PBE+D3(BJ) run on Sb2Se3 (Pnma) (remark: doubtful: the k-points may have missed a band edge, or a crossing of bands) finished: average electron effective mass = 0.51 mₑ [experimental value: electron mass = 2.2 m_e]